Computed values

compound  system  functional  shortest bond from adsorbate Rh to surface Rh [Å]  shortest interfacial O–Rh bond, adsorbate O to surface Rh [Å]  d$_{max}$(Rh-C) within the adsorbate [Å]  maximum C–C bond distance in the adsorbate [Å]  rhodium–oxygen bond length in the adsorbate [Å]
RhO(cod) adsorbed on Rh(100)  cod: 1,5-cyclooctadiene  rev-vdW-DF2  2.63  1.99  2.21  1.54  2.08